- TaAl$_{12}$, thin (001)-oriented layer, film thickness ~8 Å: r2SCAN meta-GGA calculated electronic band gap 0.00 eV